Computed values

A neutral Cd antisite on the Cr site (CdCr) in CdCr2Se4 spinel (28-atom cell) was studied in revTPSS, where its total magnetization of the cell equals 20.02 Bohr magnetons and its highest spin magnetic moment among all atomic sites equals 3.045 Bohr magnetons. Within HSE06, In5AlAsNSb4 in Pm (remark: doubtful: the step to a band edge, which was taken from another method's bands, may not hold here) is found to have a calculated energy band gap of 0.00 eV.